Simulation summary

| crystal | symmetry | method | remark | result |
|---|---|---|---|---|
| SrLaAg2Ge2 (strontium lanthanum silver germanide) | P-3m1, #164 | r2SCAN | - | V_zz(Sr) -2.10 ×10²¹ V/m²; EFG asymmetry parameter η at the Sr site 0.00; Sr quadrupolar coupling magnitude 15.5 MHz; highest nuclear quadrupole resonance frequency of strontium 2.58 MHz; V_zz(La) 1.99 ×10²¹ V/m²; EFG asymmetry parameter η at the La site 0.00 |
| ZrTaCu2Ge4 | P4mm | r2SCAN | - | lightness (L*) 79; redness (a*) 0.00; b* (CIELAB color) 4; C* value in CIELAB color space 4 |
| TaNb5Ru6 intermetallic | Immm, #71 | r2SCAN | - | bandgap calculated with spin–orbit coupling (SOC) 0.00 eV |
| AgMgSnSe4 (silver magnesium tin selenide) | Imma, #74 | r2SCAN+rVV10 | - | ρ × λ (worst axis) 98.3 ×10⁻¹⁶ Ω m² |
| Ca2Ir2Ga intermetallic | C2/c, #15 | r2SCAN | - | real part of the dielectric constant at a wavelength of 633 nm 3.9; imaginary permittivity ε″ at 633 nm 15 |
| PtC10N2H10Cl4 | C2/m, #12 | r2SCAN+rVV10 | - | electron effective mass along a direction 8° from [001] 1.9 m0; m_e* along b 5.6 m0; effective mass of electrons at an angle of 8° to the normal of the (100) plane 6.0 m0 |
| Tl2ThI2Br4 | C2/m | r2SCAN+rVV10 shifted to the HSE06 gap | - | real part of the refractive index for E ∥ b at 589 nm 2.13; refractive index n for 589 nm light polarised nearly normal to the b–c plane 2.16; refractive index (589 nm, 3° from c) 2.17 |
| YPd14Bi | P4/mmm | r2SCAN | - | plasma energy ħω_p 3.09 eV; RMS Fermi velocity 2.32 ×10⁵ m/s; λ × ρ_0 13.9 ×10⁻¹⁶ Ω m²; smallest principal plasma frequency 2.78 eV; plasma frequency along the direction where it is highest 3.24 eV; ρλ along the most favorable axis 13.3 ×10⁻¹⁶ Ω m² |
| LaMg2Rh2 intermetallic | P4/mbm, #127 | r2SCAN | - | unscreened intraband plasma energy 3.93 eV; smallest principal Drude plasma energy ħω_p 3.51 eV; lowest bulk plasmon energy 8.57 eV; solar absorptance of an opaque sample 46 %; visible light transmittance of a 10 nm film 19 %; hyperbolic bandwidth 0.00 eV |
| Y2RhIn intermetallic | P4/mmm, #123 | r2SCAN | - | formation energy per atom -0.74 eV/atom |
| Cs2Ag2MnCl6 | C2/m | r2SCAN+U+rVV10 | - | max. atomic-sphere spin moment m_s 4.47 Bohr magnetons |
| GaPaI6 | C2/m | r2SCAN+rVV10 shifted to the HSE06 gap | - | calculated offset of the absorption onset above the band gap 0.43 eV; photon energy at which the direct absorption coefficient reaches 10 μm⁻¹ 2.40 eV; direct contribution to the absorption coefficient at 589 nm 0.39 per μm; theoretical maximum power conversion efficiency of a 0.5 μm thick solar cell from direct absorption 15.9 % |
| FrKTe5 (francium potassium telluride) | Cm, #8 | r2SCAN + spin-orbit coupling | - | spin-orbit-induced spin splitting in the valence band 1 meV; VB spin-splitting coefficient α 0.13 eV Å; CB spin splitting 49 meV |
| Cr5S4 (chromium sulfide) | I4/m, #87 | r2SCAN | - | formation energy per atom -0.73 eV/atom |
| CsAg2AlF6 (cesium silver aluminum fluoride) | R-3, #148 | r2SCAN | - | mean Bader basin volume V_Bader of Cs 33.8 Å³; mean Bader basin volume V_Bader of Ag 20.9 Å³; mean Bader basin volume V_Bader of Al 3.0 Å³; mean Bader basin volume V_Bader of F 14.0 Å³ |
| LaMgCu2Ge2 (lanthanum magnesium copper germanide) | P-3m1, #164 | r2SCAN | - | electronic DOS at the Fermi energy 0.37 per eV per atom |
| MgPdAgZn intermetallic | F-43m, #216 | r2SCAN | - | unscreened intraband plasma energy 8.63 eV; lowest bulk plasmon energy 8.78 eV; plasmonic quality factor −ε_1/ε_2 at 633 nm 9.2; solar absorptance of an opaque sample 15 %; visible light transmittance of a 10 nm film 67 %; mean imaginary part of the interband dielectric function from 800 to 2500 nm 5.8 |
| CuAl5Te8 (copper aluminum telluride) | F-43m, #216 | r2SCAN+rVV10 shifted to the HSE06 gap | - | direct contribution to the absorption coefficient at 589 nm 6.3 per μm; theoretical maximum power conversion efficiency of a 0.5 μm thick solar cell from direct absorption 22.4 % |
| La2Pd4AlSi3 (lanthanum palladium aluminum silicide) | P-4m2, #115 | r2SCAN | metallic, and in good metals electrons carry most of the heat | K/G 2.70; longitudinal sound velocity 5.06 km s⁻¹; S-wave velocity V_S 2.52 km s⁻¹; Debye-averaged speed of sound 2.82 km s⁻¹; Debye temperature θ_D 317 K; κ_min 0.80 W/(m·K) |
| La2RhZn7 intermetallic | P-4m2, #115 | r2SCAN | - | calculated energy gap 0.00 eV |
| NiV2F12 (nickel vanadium fluoride) | P-1, #2 | r2SCAN+U+rVV10 | - | 24 component of the elastic stiffness tensor in Voigt notation 0.5 GPa; 25 component of the elastic stiffness tensor in Voigt notation 0.7 GPa; 26 component of the elastic stiffness tensor in Voigt notation 1.4 GPa; 34 component of the elastic stiffness tensor in Voigt notation -1.3 GPa; 35 component of the elastic stiffness tensor in Voigt notation -3.9 GPa; 36 component of the elastic stiffness tensor in Voigt notation 2.7 GPa |
| antiperovskite Co3CuN | - | r2SCAN | - | plasma energy ħω_p 3.02 eV; RMS Fermi velocity 3.28 ×10⁵ m/s; λ × ρ_0 22.1 ×10⁻¹⁶ Ω m²; current spin polarization 54 % |
| Ti5Ta | Cm | r2SCAN | - | Ti-3d N(E_F) per eV per Ti atom 0.92; Ta-5d N(E_F) per eV per Ta atom 0.65 |
| InGa5I6 (indium gallium iodide) | C2/m, #12 | r2SCAN+rVV10 | - | average net Bader charge per In atom 0.62 e; average net Bader charge per Ga atom 0.55 e; average net Bader charge per I atom -0.56 e |
| Cs2BaPbF6 (cesium barium lead fluoride) | Fm-3m, #225 | r2SCAN | - | r2SCAN gap without SOC 4.97 eV |
| Pd6AuGa2 intermetallic | Fmmm, #69 | r2SCAN | - | plasma energy ħω_p 5.87 eV; RMS Fermi velocity 7.68 ×10⁵ m/s; λ × ρ_0 11.7 ×10⁻¹⁶ Ω m²; smallest principal plasma frequency 5.49 eV; plasma frequency along the direction where it is highest 6.36 eV; ρλ along the most favorable axis 10.5 ×10⁻¹⁶ Ω m² |
| CsYZnCl6 (cesium yttrium zinc chloride) | P312, #149 | r2SCAN+rVV10 | - | m_h* (ab plane) 7.5 m0; c-axis hole mass m_h,c 16 m0 |
| Sr3Mg2Zn2 intermetallic | Pbcm, #57 | r2SCAN | - | mean Bader basin volume V_Bader of Sr 24.9 Å³; mean Bader basin volume V_Bader of Mg 22.3 Å³; mean Bader basin volume V_Bader of Zn 50.5 Å³ |
| Ti2Cu3Si (titanium copper silicide) | P63/mmc, #194 | r2SCAN | metallic, and in good metals electrons carry most of the heat | K/G 1.69; longitudinal sound velocity 6.62 km s⁻¹; S-wave velocity V_S 3.81 km s⁻¹; Debye-averaged speed of sound 4.23 km s⁻¹; Debye temperature θ_D 532 K; κ_min 1.4 W/(m·K) |
| Mg6AgIn2 | P-62m | r2SCAN | - | average net Bader charge per Mg atom 1.41 e; average net Bader charge per Ag atom -3.34 e; average net Bader charge per In atom -2.55 e |
| Sc2MgGaC (scandium magnesium gallium carbide) | P4/mmm, #123 | r2SCAN | - | lightness (L*) 70; redness (a*) 6; b* (CIELAB color) -2; C* value in CIELAB color space 6 |
| ZrNb2P (zirconium niobium phosphide) | Cmcm, #63 | r2SCAN | - | plasma energy ħω_p 3.74 eV; RMS Fermi velocity 4.86 ×10⁵ m/s; λ × ρ_0 18.1 ×10⁻¹⁶ Ω m²; smallest principal plasma frequency 3.50 eV; plasma frequency along the direction where it is highest 4.07 eV; ρλ along the most favorable axis 16.6 ×10⁻¹⁶ Ω m² |